inverse Heusler Fe2CoSi [F-43m], +0.75% biaxial strain in the (001) plane by HSE06 hybrid DFT -> calculated energy gap 0.00 eV